crystal & symmetry & system & theory & remark & result \\
\hline
sapphire (Al$_{2}$O$_{3}$) & - & point defect C$_{i}$, -2 charge state, 1 × 10²⁰ defects per cm³, excluding phonon scattering by free carriers & r2SCAN + T-matrix and Boltzmann transport & this method missed its lab check on dopants that give free carriers; the defect's scattering is probably a little low & mean phonon-defect scattering rate from the force-constant change alone (2 THz) 2.5 ns⁻¹; mean phonon-defect scattering rate from the force-constant change alone (3 THz) 21 ns⁻¹; mean phonon-defect scattering rate from the force-constant change alone (4 THz) 190 ns⁻¹; mean phonon-defect scattering rate from the force-constant change alone (6 THz) 210 ns⁻¹; mean phonon-defect scattering rate from the force-constant change alone (8 THz) 190 ns⁻¹; mean phonon-defect scattering rate from the force-constant change alone (12 THz) 210 ns⁻¹ \\
4H-SiC & P63mc & Zn on Si's site, 4H polytype, hexagonal (h) Si site, charge -1, 1 unpaired electron, no free-carrier scattering, 1e20 defects/cm³ & r2SCAN + T-matrix and Boltzmann transport & this method missed its lab check on dopants that give free carriers; the defect's scattering is probably a little low; leaves out scattering by the defect's spin or reorientation; rough, as its electronic state depends on the k-points & mean phonon-defect scattering rate from the force-constant change alone (2 THz) 0.27 ns⁻¹; mean phonon-defect scattering rate from the force-constant change alone (3 THz) 1.4 ns⁻¹; mean phonon-defect scattering rate from the force-constant change alone (4 THz) 4.6 ns⁻¹; mean phonon-defect scattering rate from the force-constant change alone (6 THz) 36 ns⁻¹; mean phonon-defect scattering rate from the force-constant change alone (8 THz) 150 ns⁻¹; mean phonon-defect scattering rate from the force-constant change alone (12 THz) 98 ns⁻¹ \\
ZnInGaO4 & R3m & Ti on In's site, ordered model, charge +1, no free-carrier scattering, 1e20 defects/cm³ & r2SCAN + T-matrix and Boltzmann transport & this method missed its lab check on dopants that give free carriers; the defect's scattering is probably a little low; the real, disordered material conducts heat much less well & mean phonon-defect scattering rate from the force-constant change alone (1.5 THz) 0.59 ns⁻¹ \\
rutile SnO2 & P42/mnm & Co on Sn's site, neutral, 1 unpaired electron, 1e20 defects/cm³ & HSE06 (partly with r2SCAN force constants) + T-matrix and Boltzmann transport & the same calculation in r2SCAN missed its lab check; leaves out scattering by the defect's spin or reorientation & mean phonon-defect scattering rate from the force-constant change alone (1.5 THz) 0.24 ns⁻¹; mean phonon-defect scattering rate from the force-constant change alone (2 THz) 0.86 ns⁻¹; mean phonon-defect scattering rate from the force-constant change alone (3 THz) 11 ns⁻¹; mean phonon-defect scattering rate from the force-constant change alone (4 THz) 47 ns⁻¹; mean phonon-defect scattering rate from the force-constant change alone (6 THz) 50 ns⁻¹; mean phonon-defect scattering rate from the force-constant change alone (8 THz) 80 ns⁻¹ \\
zinc blende Ge$_{0.5}$Si$_{0.5}$ & F$\bar{4}$3m, cubic & point defect Co$_{Ge}$, ordered approximant, 1×10²⁶ neutral defects/m³, unpaired electrons per defect: 1 & r2SCAN + T-matrix and Boltzmann transport & this method missed its lab check; leaves out scattering by the defect's spin or reorientation; rough, as its electronic state depends on the k-points; the real, disordered material conducts heat much less well & mean phonon-defect scattering rate from the force-constant change alone (0.5 THz) 0.24 ns⁻¹; mean phonon-defect scattering rate from the force-constant change alone (1 THz) 6.5 ns⁻¹; mean phonon-defect scattering rate from the force-constant change alone (1.5 THz) 130 ns⁻¹; mean phonon-defect scattering rate from the force-constant change alone (2 THz) 190 ns⁻¹; mean phonon-defect scattering rate from the force-constant change alone (3 THz) 66 ns⁻¹; mean phonon-defect scattering rate from the force-constant change alone (4 THz) 69 ns⁻¹ \\
β-Ga$_{2}$O$_{3}$ & C2/m, monoclinic & point defect Fe$_{i}$, 1 × 10^20 defects per cm^3, each with charge +3 and 5 unpaired electrons, no phonon scattering by free carriers & r2SCAN + T-matrix and Boltzmann transport & this method missed its lab check on dopants that give free carriers; the defect's scattering is probably a little low; leaves out scattering by the defect's spin or reorientation & mean phonon-defect scattering rate from the force-constant change alone (1.5 THz) 20 ns⁻¹; mean phonon-defect scattering rate from the force-constant change alone (2 THz) 140 ns⁻¹; mean phonon-defect scattering rate from the force-constant change alone (3 THz) 210 ns⁻¹; mean phonon-defect scattering rate from the force-constant change alone (4 THz) 160 ns⁻¹; mean phonon-defect scattering rate from the force-constant change alone (6 THz) 180 ns⁻¹ \\